Simulation summary

r2SCAN predicts that an In atom (bonded to 6 O; 3.47 Å from the defect) at an O vacancy holding one H (charge +1; as H on metal; the missing O was bonded to 4 In; nearest metals In at 2.0 Å, In at 2.1 Å, In at 2.2 Å, In at 2.9 Å and In at 3.5 Å) in amorphous In2O3 (remark: not checked against measurements; a learned potential made the glass; without the cell's charged background, about 0.2 eV higher per unit of positive charge; with the core hole its sign may differ) has an initial-state In 1s binding-energy shift (relative to its element's mean in the defect-free film) of 0.03 eV and an initial-state In 1s binding-energy shift (relative to the same atom without the defect) of 0.18 eV.
ωB97M-V/SMD//B3LYP-D4 predicts that the aqueous cleavage of the In-O bond of [In(OH)3-OSi(OH)3]⁻ (a cluster model of a silicate of In) by HF with H3O⁺ (3 further explicit waters, etchant at 1 mol/L, its parts already together, a path on which the metal first binds the new group) (remark: this method missed its lab check; includes the metal's uptake of water; the metal may hold too few waters; forms with a further bridge, which can be much lower, were left out) has a Gibbs energy of the product complex relative to the separated reactants (25 °C) of -95.6 kJ/mol.